Crystal & Space group & Method & Theoretical band gap [eV] \\
\hline
RbLaMo2O8 & I-4 & hybrid DFT (HSE06) & 4.89 \\
Zr5Sn13O36 & P-1 & hybrid DFT (HSE06) & 4.19 \\